Calculated properties

* GeP, isolated sheet: HSE06 theoretical band gap 2.38 eV
* KBeN in Cmce: HSEsol theoretical band gap 2.67 eV